{"formula": "RuCl2(CO)3 on Ru/Si-terminated RuSi(110) (CsCl prototype)", "xc": "optB88-vdW//rev-vdW-DF2", "remark": "the same calculation in rev-vdW-DF2 missed its lab check on binding energies", "Gibbs free energy change on adsorption (harmonic) at 200 °C and 10 Pa [eV]": -1.67, "Gibbs free energy change on adsorption (harmonic) at 300 °C and 10 Pa [eV]": -1.37, "Gibbs free energy change on adsorption (harmonic) at 400 °C and 10 Pa [eV]": -1.09}
{"formula": "amorphous In-Ga-Zn oxide (In:Ga:Zn = 2:1:1)", "case": "In atom (bonded to 6 O; 3.75 Å from the defect) at an O vacancy (charge 0; the missing O was bonded to 2 In and 2 Zn; nearest metals In at 1.3 Å, In at 1.8 Å, Zn at 2.3 Å, Zn at 2.7 Å and Ga at 3.5 Å)", "xc": "HSE06 on r2SCAN geometries", "remark": "such values missed their lab check, which had only other elements; a learned potential made the glass; includes a lasting rearrangement of the glass", "¹¹⁵In nuclear quadrupole coupling constant (C_Q) [MHz]": -323}
{"formula": "H2O2 on α-cristobalite SiO2(101) with 4.9 single silanols per nm²", "case": "associative (non-dissociative) adsorption at 0.61 nm⁻²", "xc": "r2SCAN+rVV10", "remark": "this method missed its lab check", "electronic adsorption energy ΔE_ads, exothermic negative [eV]": -0.75}
{"formula": "pseudomorphic Zn on Ir(110)", "xc": "r2SCAN+rVV10", "biaxial misfit strain relative to fcc (110) at equal atomic volume (tensile positive) [%]": -0.3}
{"formula": "amorphous Si2N2O network", "case": "one H2O molecule, most stable location in one simulation box, center-to-nearest-atom distance in undisturbed glass: 2.05 Å, shortest contact: O···Si 1.91 Å", "xc": "r2SCAN+rVV10", "remark": "not checked against measurements; a learned potential made the glass; for the intact gas, which may also react with the glass", "insertion energy (from the gas phase, negative when bound) [eV]": -0.70, "solution-energy zero-point correction ΔE_ZPE [eV]": 0.13}
{"formula": "gaseous WH3⁻", "case": "quintet, anion of: tungsten trihydride", "xc": "ωB97X-D3(BJ)", "stockholder (Hirshfeld) charge on W [e]": -0.28, "lowest net atomic charge on H from Hirshfeld population analysis [e]": -0.27, "Hirshfeld charge of the most positive hydrogen atom [e]": -0.23, "Hirshfeld spin on W": 3.82, "lowest spin population on an individual hydrogen atom from Hirshfeld analysis": 0.05, "highest Hirshfeld atomic spin density on any H atom": 0.07}
{"formula": "anatase TiO2", "case": "(001) film clamped to the lattice of SrRuO3, space group P41212, the ideal anatase cell's axes a ≤ b", "xc": "PBEsol", "remark": "not checked against measurements", "a-axis length [Å]": 3.900, "b [Å]": 3.900, "unit-cell edge length c [Å]": 9.118, "unit-cell volume per formula unit (V/Z) [Å3]": 34.67}
{"formula": "aqueous conversion of [Ti(C4H4O6)(OH)2(H2O)2] (distorted octahedral, singlet, ligand bound by 1 alcohol O and 1 carboxyl O, protonated at alcohol O and carboxyl O) to [Ti(C4H4O6)(OH)2(H2O)] (octahedral, singlet, ligand bound by 1 alcohol OH and 2 carboxyl O, protonated at alcohol O and coordinated alcohol O)", "case": "balanced by liquid water; ligand, in any protonation state: L-tartrate", "xc": "ωB97M-V/SMD//B3LYP-D4 with no outer waters", "remark": "not checked against measurements", "standard Gibbs energy change at 25 °C [kJ mol⁻¹]": 7.8}
{"formula": "an extra Ru atom in fluorosilicate glass (SiOF) with 7% F", "case": "charge +2, Fermi level at mid-gap, mean over cells' lowest sites", "xc": "HSE06 on r2SCAN geometries", "remark": "not checked against measurements; the glass is a bond-switching model", "solution energy relative to an isolated Ru atom [eV]": 0.15}
{"formula": "a-InGaO (In:Ga = 1:1)", "case": "O atom (bonded to 2 In and 1 Ga; 3.64 Å from the defect) at an O vacancy holding one H (charge -1; as H on metal; the missing O was bonded to 3 In and 1 Ga; nearest metals Ga at 1.7 Å, In at 1.8 Å, In at 2.5 Å, Ga at 3.6 Å and Ga at 3.7 Å)", "xc": "LAK on r2SCAN geometries", "remark": "such values missed their lab check; a learned potential made the glass; metals trap two of the electrons, and in HSE06 such forms are almost never as stable as charge +1", "electric quadrupole coupling constant C_Q of the O-17 nucleus [MHz]": 4.68}
{"formula": "amorphous In-Ga-Zn oxide (In:Ga:Zn = 1:3:6)", "case": "O atom (bonded to 1 Ga and 3 Zn at 1.93 to 2.09 Å), defect-free, quenched sample 1", "xc": "LAK on r2SCAN geometries", "remark": "such values missed their lab check; a learned potential made the glass; the sign means little, as η is near 1", "electric quadrupole coupling constant C_Q of the O-17 nucleus [MHz]": -1.28}
{"formula": "fluorosilicate glass (SiOF) with 7% F (modelled as Si36F8O68)", "case": "reaction Si-O + H2O → Si-OH + H-O of one molecule with one Si-O bond, at one 1.63 Å bond picked for a low transition state and for a low product, with the attacked Si bonded to 4 O, and the leaving O to 2 Si at an angle of 123° to the bond, in the product", "xc": "r2SCAN+rVV10", "remark": "the glass is a bond-switching model", "r(Si_attacked–O_leaving) [Å]": 3.16, "distance between the attacked Si and the O of the molecule [Å]": 1.64, "distance of the transferred hydrogen atom from the molecule's oxygen atom [Å]": 1.70, "distance between the leaving O and the transferred H [Å]": 0.98}
{"formula": "wurtzite-type GaN with Sc substituting 41.7% of the cations in c-axis-oriented columns", "case": "relaxed lattice, Ga28Sc20N48 simulation cell", "xc": "HSE06", "remark": "not checked against measurements", "electromechanical coupling factor kt² [%]": 12.0}
{"formula": "a-InGaZnO4 functionalized with OH at 6.9 groups/nm²", "case": "surface Ga atom (bonded to 5 O, and to Cl of the adsorbate; 1.8 Å below the adsorbate-free surface's top heavy atom) beside intact adsorbed MoO2Cl2, adsorbate coverage of 0.86 per nm²", "xc": "HSE06 ΔSCF on r2SCAN+rVV10 geometries", "remark": "its lab check passed, but had no case like this; one small patch, and a learned potential made the glass; the surface is metastable, as it has a lower form; partly dissociated, with a bond stretched by over 18%; at best metastable, as a reacted form is lower; a bond of the surface opens", "gallium 2p3/2 core-electron binding energy shift (ΔCEBE) from the same level in the substrate [eV]": 0.83}
{"formula": "parallel bilayer of BN in Ab Ab stacking", "case": "under +1% biaxial strain, stacking listed bottom to top, anions in uppercase", "xc": "rev-vdW-DF2", "remark": "not checked against measurements; sensitive to the choice of valence shells", "energy relative to Ab Bc stacking [meV per unit cell]": 26.97, "perpendicular distance between facing atomic planes of neighbouring layers [Å]": 3.574}
{"formula": "clean molybdenum (110) surface", "case": "reaction MoO2Cl2 → MoOCl2* + O* at a full inhibitor layer of phenol (bound by phenol → C6H5O* + ½ H2; 2.6 per nm²), surface cell area 1.54 nm²", "xc": "r2SCAN+rVV10", "remark": "not checked against measurements; from a constrained structure, not a true saddle", "transition-state energy relative to the separated reactants [eV]": -0.90, "reaction barrier from the adsorbed state [eV]": 0.18, "TS energy on the inhibited surface relative to that on the uninhibited surface, each at its best site [eV]": 4.26}